First-principles data

According to r2SCAN+rVV10//rev-vdW-DF2, SiH3OC(CH3)(CHC(CH3)(O))(ads) on Mo(111) (remark: the same calculation in rev-vdW-DF2 missed its lab check; a lower, chelated state may have been missed) has a binding energy to the surface (negative if bound) of -4.17 eV and a formation energy with CH4(g), H2O(g), SiH4(g) and H2(g) as reference species of 1.66 eV.

At the rev-vdW-DF2//r2SCAN+rVV10 level, SiF3 adsorbed on hydroxylated α-Al2O3(0001), with 15.3 bridging OH per nm² (coverage 0.73 per nm², intact) (remark: not checked against measurements) shows a ΔE_ads (negative means binding) of -0.85 eV.

At the ωB97M-V//r2SCAN+rVV10 level, In(acac)3 adsorbed on bare bixbyite In2O3(111) (coverage 0.56 per nm², intact) (remark: not checked against measurements; partly dissociated, with a bond stretched by over 18%) shows a ΔE_ads (negative means binding) of -3.51 eV.

According to r2SCAN+rVV10 in VASP, MoCl5 on O-terminated TiN(111), with 1 ML O in the next-layer N sites and 1/3 of the O atoms capped by H (coverage 1.08 per nm², intact) (remark: not checked against measurements; an idealized termination; a bond of the surface opens) has a ΔE_ads (negative means binding) of -2.32 eV.

At the rev-vdW-DF2//r2SCAN+rVV10 level, SiH4 on amorphous Si3N4 (4.3 NH2 and 4.3 NH per nm²) (coverage 0.86 per nm², intact) (remark: not checked against measurements; one small patch, and a learned potential made the glass; the surface is metastable, as it has a lower form) shows a ΔE_ads (negative means binding) of -0.34 eV.

According to HSE06-D3//r2SCAN+rVV10, SiMe3(OMe) adsorbed on bare anatase TiO2(101) (coverage 0.86 per nm², intact) (remark: not checked against measurements) has a ΔE_ads (negative means binding) of -1.22 eV.

According to r2SCAN+rVV10, SiMe3F adsorbed on amorphous HfO2 with 6.7 OH per nm² (coverage 0.84 per nm², intact) (remark: not checked against measurements; one small patch, and a learned potential made the glass) has a ΔE_ads (negative means binding) of -0.89 eV.

According to r2SCAN+rVV10//rev-vdW-DF2, C2H4 adsorbed on the Si-terminated C54 TiSi2(111) surface (remark: the same calculation in rev-vdW-DF2 missed its lab check) has a binding energy to the surface (negative if bound) of -1.00 eV and a formation energy relative to CH4(g) and H2(g) of 1.62 eV.

According to r2SCAN+rVV10, Ta(NMe2)5 adsorbed on Si(100)-(2×1), with one NH2 and one H on each dimer, and every NH2 on the same side of the row (coverage 0.85 per nm², intact) (remark: not checked against measurements) has a ΔE_ads (negative means binding) of -0.70 eV.

According to HSE06-D3//r2SCAN+rVV10, an amorphous Si2N2O surface (NH2: 1.7 nm⁻², OH: 3.4 nm⁻², NH: 3.4 nm⁻²) with adsorbed CF2 (coverage 0.85 per nm², intact) (remark: not checked against measurements; one small patch, and a learned potential made the glass; the surface is metastable, as it has a lower form; at best metastable, as a reacted form is lower in r2SCAN+rVV10) has a ΔE_ads (negative means binding) of -0.79 eV.

At the r2SCAN+rVV10 level, RuO4 adsorbed on amorphous SiO2 with 4.1 Si-CH3 per nm² (coverage 0.69 per nm², intact) (remark: not checked against measurements; one small patch, and a learned potential made the glass; at best metastable, as a reacted form is lower in r2SCAN+rVV10) shows a ΔE_ads (negative means binding) of -0.55 eV.

At the ωB97M-V//r2SCAN+rVV10 level, CoCp(CO)2 adsorbed on hydroxylated monoclinic ZrO2(-111), with 4.5 bridging OH per nm² (coverage 0.75 per nm², intact) (remark: not checked against measurements) shows a ΔE_ads (negative means binding) of -0.93 eV.

At the rev-vdW-DF2//r2SCAN+rVV10 level, SiHMe3 adsorbed on a free monolayer of MoS2 (coverage 0.72 per nm², intact) (remark: not checked against measurements) shows a ΔE_ads (negative means binding) of -0.33 eV.

According to RPBE-D3//r2SCAN+rVV10, GaMe3 adsorbed on GaN(0001), with OH on three in four of the top Ga atoms and H2O on the rest (coverage 0.95 per nm², intact) (remark: not checked against measurements; the slab has an unscreened polarization field; the surface is metastable, as it has a lower form; a bond of the surface opens) has a ΔE_ads (negative means binding) of -0.62 eV.

At the optB88-vdW//rev-vdW-DF2 level, the CoI2/Co(0001) adsorption system (remark: the same calculation in rev-vdW-DF2 missed its lab check) shows a binding energy to the surface (negative if bound) of -4.07 eV and a formation energy E_f with respect to solid cobalt and gaseous HI and H2 of -3.20 eV.

At the optB88-vdW//rev-vdW-DF2 level, the SiCl2/Ir(111) adsorption system (remark: the same calculation in rev-vdW-DF2 missed its lab check) shows a binding energy to the surface (negative if bound) of -3.44 eV and a formation energy referenced to gas-phase HCl, SiH4 and H2 of -3.69 eV.